{"formula": "FeCuBaF6", "sg": "P2_1/c, No. 14", "xc": "r²SCAN+U", "highest magnetic moment on any atom [μ_B]": 3.80, "energy by which FM order is favored over the best competing order [meV per magnetic atom]": -6}
{"formula": "MoCa", "sg": "P2_1/m, No. 11", "xc": "r2SCAN meta-GGA", "highest magnetic moment on any atom [μ_B]": 0.20, "saturation magnetization [T]": 0.02, "absolute DOS spin polarization at EF [%]": 5}